{"compound": "MgTl2SeSTe2", "space_group": "P1", "method": "r2SCAN", "remark": "doubtful", "static permittivity": 15.2}
{"compound": "BaSrY2Se6", "space_group": "Cm, #8", "method": "PBEsol", "static permittivity": 14.7}